Simulation summary

Formula  System  Functional  Remark  Shift of the onset of the O K-edge absorption (relative to the same atom without the defect) [eV]  Shift of the centroid of the O K-edge absorption (relative to the same atom without the defect) [eV]
amorphous Ga-Zn oxide (Ga:Zn = 1:1)  O atom (neighbours Zn at 1.95 Å (which has 4 O), Ga at 1.97 Å (4 O), Zn at 2.00 Å (4 O), Ga at 2.01 Å (4 O); 2.06 Å from the defect) at an O vacancy (charge +2; the missing O was bonded to 1 Ga and 2 Zn; nearest metals Ga at 1.8 Å, Zn at 2.1 Å, Zn at 2.2 Å, Ga at 3.2 Å and Zn at 3.5 Å)  r²SCAN with a full core hole  such values missed their lab check; a learned potential made the glass  1.18  -0.08
Ga-Zn-O in the amorphous phase (Ga:Zn at. ratio 5:1)  O atom (neighbours Ga at 1.93 Å (which has 4 O), Ga at 1.95 Å (5 O), Ga at 1.95 Å (3 O), Zn at 2.37 Å (6 O); 2.67 Å from the defect) at an O vacancy (charge 0; the missing O was bonded to 3 Ga; nearest metals Ga at 1.5 Å, Ga at 1.6 Å, Ga at 2.8 Å, Ga at 3.1 Å and Ga at 3.7 Å)  r²SCAN with half a core hole  such values missed their lab check; a learned potential made the glass  0.06  -0.14